Simulation summary

Crystal & Symmetry & Functional & Remark & Result \\
\hline
RaCoCrO4 & Cc & DFT (r2SCAN) & - & largest atomic moment 2.32 μB; magnetisation 0.10 T; lead of parallel spins over the best other order -104.8 meV per magnetic atom \\
Mn₄BeAl₃ & P4/mmm & DFT (r2SCAN) & - & largest atomic moment 3.18 μB; magnetisation 0.00 T; size of the spin polarisation at Fermi level 0.0 %; lead of parallel spins over the best other order -25 meV per magnetic atom \\
LaFeI₅Br & P1 & r²SCAN+rVV10 & - & largest atomic moment 3.85 μB; magnetisation 0.00 T; lead of parallel spins over the best other order -11 meV per magnetic atom \\
CaFeSi & P4/nmm & r²SCAN+rVV10 & - & largest atomic moment 2.53 μB; magnetisation 0.00 T; size of the spin polarisation at Fermi level 0.0 % \\
Na3Fe5O9 & P1 & r²SCAN+U & - & largest atomic moment 3.71 μB; magnetisation 0.00 T; lead of parallel spins over the best other order -297 meV per magnetic atom \\
MgMnPt & Pnma & DFT (r2SCAN) & - & largest atomic moment 4.07 μB; magnetisation 0.00 T; size of the spin polarisation at Fermi level 0.0 %; lead of parallel spins over the best other order -75.8 meV per magnetic atom \\
LaZn₂ & P6/mmm & DFT (r2SCAN) & - & largest atomic moment 0.12 μB; magnetisation 0.07 T; size of the spin polarisation at Fermi level 26 %; lead of parallel spins over the best other order 5.9 meV per magnetic atom \\
Mn(OH)₃·H₂O & Pc & r²SCAN+rVV10 & - & largest atomic moment 3.29 μB; magnetisation 0.00 T; lead of parallel spins over the best other order -4 meV per magnetic atom \\
Fe₉Co₃Ni₄ & Pm3̄m & DFT (r2SCAN) & - & largest atomic moment 3.09 μB; magnetisation 2.25 T; size of the spin polarisation at Fermi level 76 %; lead of parallel spins over the best other order 122 meV per magnetic atom \\
ZnNi₂O₄ & I4₁/amd & DFT (PBE) & - & largest atomic moment 0.79 μB; magnetisation 0.33 T; size of the spin polarisation at Fermi level 100 %; lead of parallel spins over the best other order 7 meV per magnetic atom \\
h-SmMnO₃ & - & r²SCAN+U & 4f moments left out; the magnetic order is undecided & largest atomic moment 3.28 μB; magnetisation 0.24 T; lead of parallel spins over the best other order -1 meV per magnetic atom \\
La₂NiCoO₆ & P2₁/c & r²SCAN+U & - & largest atomic moment 1.85 μB; size of the spin polarisation at Fermi level 100 %; lead of parallel spins over the best other order 32 meV per magnetic atom \\
Cs₂NiSb₂ & Immm & DFT (r2SCAN) & the magnetic order is undecided & largest atomic moment 0.50 μB; magnetisation 0.00 T; size of the spin polarisation at Fermi level 0.0 %; lead of parallel spins over the best other order -1 meV per magnetic atom \\
CaZrCoSi & Pmc21 & DFT (r2SCAN) & - & largest atomic moment 1.27 μB; magnetisation 0.00 T; size of the spin polarisation at Fermi level 0.0 %; lead of parallel spins over the best other order -26 meV per magnetic atom \\
TaRh3B & Pm-3m & DFT (r2SCAN) & - & largest atomic moment 0.40 μB; magnetisation 0.00 T; size of the spin polarisation at Fermi level 0.0 %; lead of parallel spins over the best other order -4.2 meV per magnetic atom \\
murdochite-type Ni₆MnO₈ & - & r²SCAN+U & - & largest atomic moment 2.66 μB; magnetisation 0.24 T; lead of parallel spins over the best other order -93.3 meV per magnetic atom \\